DFT results

Within PBEsol, CaLa2TiO6 [P21/c, #14] (+1.5% uniaxial deformation along [010]) is found to have a maximum first-shell bond length around lanthanum of 2.952 Å and an average lateral strain of -0.496 %.
Within PBEsol, NaMoO3 [R-3c, #167] (initial symmetry R3c) is found to have a formation energy of -2.14 eV/atom.